| formula | space group | case | functional | remark | result |
|---|---|---|---|---|---|
| amorphous Si3N4 with 4.3 NH2 and 4.3 NH per nm² | - | reaction [CHO2]* + MoCl5 → Cl* + [CHO2]MoCl4 at a full inhibitor layer of HCOOH (bound by HCOOH + NH2* → CHO2* + NH3; 4.3 per nm²), 1.16 nm² cell | r2SCAN+rVV10 | not checked against measurements; its edge-sharing tetrahedra may be unusually reactive; one patch of a glass that a learned potential made; the slab has a lower form | E_TS − E(separated reactants) 1.15 eV; barrier height measured from the adsorbed state 2.24 eV; reaction energy from the separated reactants to the adsorbed products -0.75 eV; reaction energy from the separated reactants to the separated products 0.35 eV |
| SiH4 adsorbed on bare rutile SnO2(110) | - | coverage 0.78 per nm², intact | rev-vdW-DF2//r2SCAN+rVV10 | not checked against measurements; depends on the slab's thickness; at best metastable, as a reacted form is lower in r2SCAN+rVV10 | electronic adsorption energy ΔE_ads, exothermic negative -0.51 eV |
| cubic Cu | No. 225 | S in an interstitial position, in equilibrium with S₂ at 1 bar, compound phases excluded | r2SCAN+rVV10 on rescaled r2SCAN geometries | not checked against measurements | log₁₀ solubility of S (S/host atomic ratio) at 100 °C -33.5; log₁₀ solubility of S (S/host atomic ratio) at 400 °C -20.7; log₁₀ solubility of S (S/host atomic ratio) at 800 °C -14.7 |
| pair of neutral Sc and In atoms in vacuum | - | lowest electronic state found, head-on collision, vs. center-of-mass energy | scalar-relativistic Hartree-Fock | not checked against measurements | distance of closest approach r_0 at E = 1000 eV 0.604 Å; distance of closest approach r_0 at E = 3000 eV 0.4136 Å |
| Mo | Im-3m | free-standing 3.94 nm thick (100) film, 25 atomic layers, 300 K, current along [001] | PBEsol on rescaled r2SCAN geometries | not checked against measurements | ballistic conductance per unit width at E − E_F = -0.2 eV 43.3 G₀/nm; ballistic conductance per unit width at E − E_F = -0.1 eV 46.3 G₀/nm; ballistic conductance per unit width at E − E_F = +0.1 eV 43.4 G₀/nm; ballistic conductance per unit width at E − E_F = +0.2 eV 48.0 G₀/nm |
| the reaction SiCl* + H* → HCl* + Si* on Si-terminated tetragonal MoSi2(112) | - | - | rev-vdW-DF2 | not checked against measurements; the surface itself rearranges | reaction energy at infinite separation of the adsorbed species 1.16 eV |
| CO adsorbed on amorphous Si2N2O with 1.7 NH2, 3.4 OH and 3.4 NH per nm² | - | coverage 0.85 per nm², intact | r2SCAN+rVV10 | one small patch, and a learned potential made the glass; the surface is metastable, as it has a lower form; at best metastable, as a reacted form is lower in r2SCAN+rVV10 | Q_Bader(adsorbate), net -0.01 e; adsorbate-induced shift of the vacuum level -0.01 eV |
| clean (0001) facet of Ru | - | reaction [C2H3O2]* + Ru(dmpd)2 → dmpd* + [C2H3O2]Ru(dmpd)* (Ru(dmpd)2 = bis(2,4-dimethylpentadienyl)ruthenium) at a full inhibitor layer of acetic acid (bound by AcOH → C2H3O2* + ½ H2; 7.6 per nm²), A = 1.57 nm² per cell | rev-vdW-DF2//r2SCAN+rVV10 | not checked against measurements; a surface atom is drawn up, over an unknown barrier; from a constrained structure, not a true saddle; its electronic state is in doubt | E_TS − E(separated reactants) 8.20 eV; barrier height measured from the adsorbed state 8.64 eV |
| reaction Al(Me-amd)(CH3)* → Al(Me-amd)* + CH3* on Al-terminated θ-CuAl2(001) precovered with 8.2 N per nm² | - | 1.46 nm² cell, Me-amd: N,N'-dimethylacetamidinate | r2SCAN+rVV10//rev-vdW-DF2 | the same calculation in rev-vdW-DF2 missed its lab check on clean surfaces' barriers; the saddle has no imaginary mode on a rigid slab; the surface itself rearranges; the search may have missed a lower arrangement of the layer; may include a further rebuilding of the surface; it binds differently on the clean surface | transition-state destabilisation relative to the clean surface, both energies referenced to the gas (positive = less stable) -0.95 eV |
| amorphous InGaZnO4 | - | O atom (bonded to 1 In, 2 Ga and 1 Zn; 3.08 Å from the defect) at an O vacancy (charge 0; the missing O was bonded to 1 In, 1 Ga and 2 Zn; nearest metals In at 1.7 Å, Ga at 1.7 Å, Zn at 2.4 Å, Zn at 2.8 Å and In at 3.6 Å) | r2SCAN | not checked against measurements; a learned potential made the glass; with the core hole its sign may differ | initial-state O 1s core-level binding energy shift relative to the O average in the defect-free film 0.32 eV; initial-state O 1s core-level binding energy shift relative to the same atom in the defect-free structure -0.08 eV |
| zinc-blende SiGe | F-43m | interstitial B, an ordered alloy, net spin 1 μB at charge 0 and 0 μB at charge -1, in a metastable form at charge -1 | HSE06 | one charge is never the lowest (negative U); a lower electronic state was found; such values missed their lab check | E(q = 0, R_eq of q = -1) − E(q = 0, R_eq of q = 0) 0.26 eV; Huang–Rhys factor on the q = 0 potential energy surface, starting from the q = -1 structure 24; energy of the effective phonon mode at charge 0, 1D configuration coordinate for the 0/-1 transition 11 meV; E(q = -1, R_eq of q = 0) − E(q = -1, R_eq of q = -1) 0.29 eV; Huang–Rhys factor on the q = -1 potential energy surface, starting from the q = 0 structure 19; energy of the effective phonon mode at charge -1, 1D configuration coordinate for the 0/-1 transition 15 meV |
| 3C-SiC | No. 216 | substitutional Sc on the Si site, Δμ_i = 0 for all elements, relative to the elemental phases | rev-vdW-DF2 with HSE06 band edges | not checked against measurements | ΔH_f (E_F = E_VBM + E_g/2) 2.67 eV; ground-state defect charge for E_F − E_V = E_g/2 -1 e |